DFT results

## CuNiSr2As2 (No. 187), neutral point defect Cu_As (next to 3 Cu), calculated in a cell of 24 atoms
HISS results
remark: doubtful
DOS within ~0.4 eV of E_F: 0.192 states/eV per atom

## Sr2Zn4InAl3 (P-4m2), neutral Al-on-Zn antisite (site 1 of 3), 30-atom cell, from the pure elements
BEEF-vdW results
remark: doubtful: it includes the strain energy of another functional's geometry
E_form: -0.06 eV

## PtCe (No. 63), (1 1 0) facet, 3.6-Å-thick slab
DFT (PBEsol) results
average nearest-neighbor distance: 2.709 Å
slab thickness d between the centres of the outermost atoms: 2.166 Å
shortest interatomic distance d_min: 2.709 Å

## Mg3BN3 (P4/mmm), Co substituting for B, 1 in 8
DFT (PBEsol) results
cell spin magnetic moment: 0.000 μ_B
max. atomic spin moment m_s: 1.140 μ_B

## SnTi4Te8 (No. 216), (0 0 1) facet, 5.6-Å-thick slab
DFT (PBEsol) results
surface energy σ: 0.30 J/m²

## Al2Mg6Ba (No. 123)
r2SCAN+SOC results
DOS within ~0.4 eV of E_F: 0.405 states/eV per atom

## InZr4C2S (No. 187), neutral point defect C_i, vs. pure elements, 32 atoms/cell
DFT-LDA results
remark: doubtful: it includes the strain energy of another functional's geometry
E_form: 2.24 eV

## VLiSe2 (No. 160), (11-20) facet, 16.8-Å-thick slab
HSE06 hybrid DFT results
computed smallest direct gap: 0.887 eV

## NbZr2Hf2N5 (No. 107), (1 1 0) facet, 4.5-Å-thick slab
HSE06 hybrid DFT results
remark: doubtful: it includes the strain energy of another functional's geometry
surface energy σ: 1.55 J/m²

## NiCdF4 (No. 65), (0 1 0) facet, 10.4-Å-thick slab
LDA+U results
ionization potential: 7.66 eV

## Pt2VSe4Te2 (No. 12), point defect S_Te, 1/6 substitution
rVV10 results
DOS within ~0.4 eV of E_F: 0.478 states/eV per atom
spin polarization near the Fermi level: 36.80 %
cell spin magnetic moment: 3.374 μ_B
max. atomic spin moment m_s: 1.564 μ_B

## NaLiBe2As2 (P-3m1), (11-20) surface, 9.5 Å film
DFT-LDA results
remark: doubtful: it includes the strain energy of another functional's geometry
surface energy σ: 0.72 J/m²

## spinel VMg2O4, point defect Cl_O, Cl doping level: 6.25%
HSE06 hybrid DFT results
cell spin magnetic moment: 5 μ_B
max. atomic spin moment m_s: 1.552 μ_B

## NbCo3Ni3Al (Amm2), Ga substituting for Al, 1 in 4
HSE06 hybrid DFT results
DOS within ~0.4 eV of E_F: 0.364 states/eV per atom
spin polarization near the Fermi level: -21.57 %
cell spin magnetic moment: 19.57 μ_B
max. atomic spin moment m_s: 1.938 μ_B

## Al5Ag3 (No. 8), (0 1 0) facet, 5.8-Å-thick slab
EAM (force field) results
surface energy σ: 1.09 J/m²

## Ba2Pd4SnSb3 (P-4m2), neutral Sb vacancy (5-fold site), 30-atom cell, from the pure elements
r2SCAN meta-GGA results
E_form: 2.18 eV

## CdSnO3 (R3c)
MACE-MPA-0 (machine-learned potential) results
mean atomic volume: 12.8 A^3/atom

## ZrS2I2 (C2/m), sheet, 2 layers
HISS+SOC results
ionization potential: 6.87 eV

## WAl3 (Pmm2), neutral Al vacancy (site 3 of 3), 32-atom cell, Al-rich
HSE06 hybrid DFT results
remark: doubtful: it includes the strain energy of another functional's geometry
E_form: 2.15 eV

## ZnMg2O3 (No. 36)
HLE17 results
computed energy band gap: 3.93 eV

## PtRuNb14 (No. 65), neutral point defect Pt_Nb (site 2 of 6), vs. pure elements, 32 atoms/cell
MACE-MPA-0 (machine-learned potential) results
E_form: -1.18 eV

## Mo2WS5Te (No. 156), neutral point defect Mo_W, calculated in a cell of 63 atoms
r2SCAN+rVV10 results
mean outward NN displacement Δr around the defect: 0.005 Å
largest displacement of a host atom: 0.008 Å

## Ge7Si6C3 (R3m)
GFN1-xTB (tight binding) results
DOS within ~0.4 eV of E_F: 0.113 states/eV per atom

## Al3In2PdY3 (No. 189)
PET-OMat-S (machine-learned potential) results
remark: without LO-TO splitting
ω_max(Γ): 292 cm-1

## InLa3Ge (No. 69)
DFT (PBEsol) results
DOS within ~0.4 eV of E_F: 0.871 states/eV per atom

## Rh2YB2C (No. 139), (1 0 0) facet, 5.6-Å-thick slab
rev-vdW-DF2 results
work function Φ: 4.47 eV

## AuInAs2 (No. 12)
DFT (PBEsol) results
DOS within ~0.2 eV of E_F: 0.233 states/eV per atom
Fermi velocity averaged over the Fermi surface: 9.262 10⁵ m/s
arithmetic mean of the Voigt and Reuss shear moduli: 30.60 GPa
Young's modulus (Voigt–Reuss–Hill average): 79.41 GPa
ν (Hill average): 0.298
v_L (polycrystal): 3.458 km/s

## Mg2BaS3 (No. 71)
HSE06 hybrid DFT results
mean atomic volume: 23.0 A^3/atom

## BiLa4As2 (No. 11), point defect Pb_As, 1/8 substitution
HSE06 hybrid DFT results
DOS within ~0.4 eV of E_F: 0.607 states/eV per atom

## Hf10Ga6N (P-31m), (10-11) surface, 8.7 Å film
DFT (PBEsol) results
DOS within ~0.2 eV of E_F: 0.912 states/eV per atom

## ordered RuCl2.5Br0.5 (No. 38), point defect S_Cl (site 1 of 3), 1/20 substitution
r2SCAN+D3(BJ) results
substitution energy E_sub: 0.76 eV

## In2FeTi6 (No. 189), point defect Hf_Ti (13-fold site), 1/18 substitution
r2SCAN meta-GGA results
DOS within ~0.4 eV of E_F: 1.083 states/eV per atom